Calculations on the recoil ejection of HfCl from the surface of hydroxylated monoclinic HfO2(001), with 7.6 bridging OH per nm², then modified (OH replaced by Cl: 5.7 per nm²) (kick along the outward normal to the group HfCl as a whole with ligands that it shared with its neighbours, which has 4 Hf-O, 1 Hf-Cl and 1 Cl-Hf bonds to the surface and whose Hf lies 2.52 Å below the highest atom, 1.06 nm² cell at 0 K) with r2SCAN molecular dynamics (remark: not checked against measurements) yield an estimated outward kinetic energy of the ejected HfCl<sub>2</sub>O after a recoil of 14.53 eV of 0.54 eV, an estimated outward kinetic energy of the ejected HfCl<sub>2</sub>O after a recoil of 16.27 eV of 2.46 eV and an estimated outward kinetic energy of the ejected HfCl<sub>2</sub>O after a recoil of 27.12 eV of 12.73 eV.